the (111̄) Sr₂₄Hf₆O₃₅Se surface (space group P1) was studied in r²SCAN, where its surface formation energy equals 0.9 J m-2.
Within r²SCAN, G-phase Sc₆Ni₁₆Si₇ is found to have a density of 6.38 g/cm3, a decomposition energy ΔEd (compound minus competing phases) of -51 meV per atom, an atomization energy per atom of 5.29 eV atom⁻¹ and a DOS at the Fermi level of 0.66 per eV per atom.
Sr₃Pd₄Sb₄ (space group Immm) was studied in r2SCAN+rVV10, where its density equals 7.05 g/cm3, its decomposition energy ΔEd (compound minus competing phases) equals -1 meV per atom, its atomization energy per atom equals 4.09 eV atom⁻¹ and its DOS at the Fermi level equals 0.41 per eV per atom.
Within r²SCAN, the (10-12) surface of LaMgNi2Si2 (space group P-3m1) is found to have a r2SCAN energy change on adsorption of NH₃ without dissociation of -0.92 eV.
TiOsP (space group P-62m) was studied in r²SCAN, where its magnetization M equals 0.0 Bohr magnetons per atom.
Y2Pd6Sn (space group P-3m1) was studied in r2SCAN+rVV10, where its K0 equals 134 GPa.
the (112) Fe₂CoSi surface (space group P4/nmm) was studied in r²SCAN, where its work function equals 4.7 eV.
Ca₃Ti₂O₇ (space group Cmc2₁) (gap: HSE06) was studied in the Bethe-Salpeter equation (on r2SCAN's bands, from HSE06's gap), where its optical gap (first bright exciton, based on the HSE06 fundamental gap) equals 3.68 eV.